Task: estimate the PBEsol result for LuNi₂Cu₂Be intermetallic (space group Cmmm, orthorhombic).
Answer: formation energy -0.33 eV/atom

Task: estimate the r²SCAN+rVV10 result for MgIn₄N₅ (magnesium indium nitride) (space group I-4, tetragonal).
Answer: volume per atom 15.0 Å³/atom